crystal; case; theory; greatest distance of the primary recoil atom from its original site for an initial kinetic energy of 6.91 eV [Å]; greatest distance of the primary recoil atom from its original site for an initial kinetic energy of 9.95 eV [Å]; greatest distance of the primary recoil atom from its original site for an initial kinetic energy of 14.3 eV [Å]; greatest distance of the primary recoil atom from its original site for an initial kinetic energy of 15.7 eV [Å]; greatest distance of the primary recoil atom from its original site for an initial kinetic energy of 17.2 eV [Å]
WS₂; recoil event initiated on the sulfur sublattice, 2H polytype, bonded to 3 W, 150-atom cell at 0 K, at r2SCAN+rVV10's lattice, kicked about 3° off the line of one of its bonds, towards that neighbour, 3° from pointing at a bonded neighbour, 47° from the c axis, on a line that passes 0.1 Å from the W atom 2.4 Å ahead; r2SCAN molecular dynamics; 1.13; 1.55; 2.30; 2.58; 6.18